Calculated properties

Compound, System, Method, Remark, Result
F-terminated α-cristobalite SiO2(101) (4.9 F/nm²), "N atom (bonded to 2 H and N) of intact adsorbed N2H4, coverage = 0.61/nm2", PBEsol ΔSCF on r²SCAN+rVV10 geometries, not checked against measurements, N 1s binding energy minus that of N bonded to 2 H and N in gaseous N2H4 1.13 eV
Si3N4 with an overlayer of SiO2, N atom (bonded to 1 H at 1.01 Å and 2 Si at 1.71 to 1.75 Å; 5.1 Å from the defect's centre; 2.9 Å into the amorphous Si3N4 from the other interface) at an N vacancy (charge 0; spin moment 1 μB; 5.8 Å into the amorphous Si3N4 from the interface) in a stack, HSE06 ΔSCF, atoms' shifts narrowly missed their lab check; one small model of the interface; the mean of any spin-split line; atoms move off their sites; a lower structure may be missing, nitrogen 1s binding energy minus its average over the interior of the amorphous Si3N4 lacking the defect 0.51 eV
hydroxylated monoclinic HfO2(001) surface (7.6 bridging OH/nm²), "N atom (in C4H12HfN2; bonded to 2 C and Hf, and to Hf of the surface) of the adsorbed product of the step O-H* + O-Hf(NMe2)3* → (O)2Hf(NMe2)2* + HNMe2 (earlier: Hf(NMe2)4 binds at O-H and loses NMe2 as HNMe2), coverage = 0.95/nm2", r²SCAN ΔSCF on r²SCAN+rVV10 geometries, not checked against measurements; the product may have lower forms, N 1s binding energy shift relative to N bonded to 2 C and one Hf in gas-phase TDMAH 0.05 eV; initial-state contribution to the N 1s core-level shift relative to N bonded to 2 C and Hf in gas-phase Hf(NMe2)4 0.98 eV; final-state contribution to the N 1s binding energy shift relative to N bonded to 2 C and Hf in gas-phase Hf(NMe2)4 -0.93 eV